Q: What does DFT-r2SCAN give for the (100) face of tetragonal Sr2CoPtO6 in I4/m (t_film = 10.5 Å)?
A: The magnetic moment is 0.41 μB/atom.

Q: What does DFT-HSE06 give for a film with its surfaces parallel to the (100) planes of Fe2Pd3Ni (film thickness ca. 12 Å, Miller indices {112} referred to the underlying tetragonal lattice)?
A: The magnetic moment is 1.45 μB/atom.

Task: estimate the DFT-PBEsol result for the (010) face of orthorhombic MnSnSb2O8 in Cmmm (t_film = 10.2 Å) (remark: not the ground state).
Answer: magnetic moment 0.39 μB/atom

Q: What does mBEEF give for the (100) face of tetragonal GdCr2Si2 in I4/mmm (t_film = 5.7 Å) (remark: doubtful)?
A: The magnetic moment is 2.08 μB/atom.

Task: estimate the DFT-PBEsol result for the (311) surface of Pu3Ga in Pm-3m (6.7 Å film) (remark: not the ground state).
Answer: magnetic moment 4.39 μB/atom

Task: estimate the MS0 result for the (100) face of tetragonal CaPdMnGe2 in I-4m2 (t_film = 6.2 Å).
Answer: magnetic moment 0.80 μB/atom

Q: What does PBEsol+SOC give for hexagonal MnIr3 in P63/mmc (remark: not the ground state)?
A: The magnetic moment is 0.45 μB/atom.

Task: estimate the DFT-HSE06 result for the (100) surface of triclinic CuWO4 in P-1 (4.6 Å film) (remark: not the ground state).
Answer: magnetic moment 0.17 μB/atom